{"compound": "Sr3ScTi2O9", "space_group": "P-3m1", "system": "neutral titanium vacancy, 30-atom cell, chemical potentials of the pure elements", "method": "PET-OMAD-S (machine-learned potential)", "defect formation energy [eV]": 16.83}
{"compound": "Ba2SrIn2As4", "space_group": "P-1", "system": "neutral arsenic vacancy (3-fold site), 36-atom cell, chemical potentials of the pure elements", "method": "r²SCAN", "defect formation energy [eV]": 2.21}
{"compound": "KMnF2Cl2", "space_group": "C2/m", "system": "neutral fluorine vacancy, 24-atom cell, chemical potentials of the pure elements", "method": "PBEsol", "remark": "not the ground state", "defect formation energy [eV]": 3.37}
{"compound": "WSeTe", "space_group": "Pmmn", "system": "neutral Se-on-Te antisite, 24-atom cell, from the pure elements", "method": "HSE06", "remark": "doubtful: it includes the strain energy of another functional's geometry", "defect formation energy [eV]": -0.71}
{"compound": "Ag5Cu4", "space_group": "P31m", "system": "neutral silver vacancy (next to 6 Ag and 6 Cu), 27-site supercell, μ_Ag at the Ag-rich limit", "method": "SevenNet-0 (machine-learned potential)", "defect formation energy [eV]": 0.71}
{"compound": "MgCdZnSe3", "space_group": "P3m1", "system": "neutral cadmium-on-zinc antisite defect (site 2 of 2), 48-atom cell, chemical potentials of the pure elements", "method": "HSE06", "remark": "doubtful: it includes the strain energy of another functional's geometry", "defect formation energy [eV]": 0.18}
{"compound": "SnMoTe4", "space_group": "P-6m2", "system": "neutral Sn vacancy, 24-atom cell, from the pure elements", "method": "r²SCAN", "remark": "doubtful: it includes the strain energy of another functional's geometry", "defect formation energy [eV]": -0.02}
{"compound": "TaPtSSe3", "space_group": "P3m1", "system": "neutral selenium vacancy (site 3 of 3), 24-atom cell, chemical potentials of the pure elements", "method": "AM05", "remark": "doubtful: it includes the strain energy of another functional's geometry", "defect formation energy [eV]": 1.62}
{"compound": "Ta2MoAlN2", "space_group": "P4/nmm", "system": "neutral molybdenum-on-tantalum antisite defect (site 1 of 2), 48-atom cell, chemical potentials of the pure elements", "method": "r²SCAN", "defect formation energy [eV]": 1.65}
{"compound": "Au6ZnGa", "space_group": "C2/m", "system": "neutral Au vacancy (next to 12 Au), 32-atom cell, from the pure elements", "method": "r²SCAN", "remark": "doubtful: it includes the strain energy of another functional's geometry", "defect formation energy [eV]": 0.15}
{"compound": "Cu2HgSnSe3Te", "space_group": "Cm", "system": "neutral tin vacancy, 32-atom cell, chemical potentials of the pure elements", "method": "r²SCAN", "defect formation energy [eV]": 2.46}
{"compound": "LiZn2GaSe4", "space_group": "I-42m", "system": "neutral gallium-on-zinc antisite defect, 40-atom cell, chemical potentials of the pure elements", "method": "r²SCAN", "defect formation energy [eV]": 1.59}
{"compound": "Au6In2Sn", "space_group": "C2/m", "system": "neutral Au vacancy (next to 5 Au, 4 In and 1 Sn), 27-atom cell, from the pure elements", "method": "HSE06", "remark": "doubtful: it includes the strain energy of another functional's geometry", "defect formation energy [eV]": 0.25}
{"compound": "NiAgS4", "space_group": "P2/c", "system": "neutral nickel-on-silver antisite defect, 24-atom cell, chemical potentials of the pure elements", "method": "r2SCAN+rVV10", "defect formation energy [eV]": -0.08}
{"compound": "ScIn2Al2N5", "space_group": "Cm", "system": "neutral indium vacancy (site 1 of 2), 30-atom cell, chemical potentials of the pure elements", "method": "LDA", "remark": "doubtful: it includes the strain energy of another functional's geometry", "defect formation energy [eV]": 4.51}
{"compound": "Sr2H2BrI", "space_group": "P4mm", "system": "neutral iodine-on-bromine antisite defect, 24-atom cell, chemical potentials of the pure elements", "method": "PBEsol", "defect formation energy [eV]": 0.62}